DFT results

LDA gives Mn2IrO4 (space group Imma) (Imma order with 46% unlike pairs) (remark: not the ground state) a largest spin moment on one atom of 4.315 μB.
HSE predicts that monoclinic Cr2VTiN4 (space group Pm) (remark: doubtful) has a largest spin moment on one atom of 2.723 μB.